DFT results

compound	symmetry	functional	remark	highest phonon frequency at q = 0 for the cell used in the calculation [1/cm]	mixing enthalpy with respect to R3m Co₂AgAl₂ and R3m Co₂CuAl₂ [meV per atom]
Co4CuAgAl4	Pm	r²SCAN	doubtful	422.2	6.706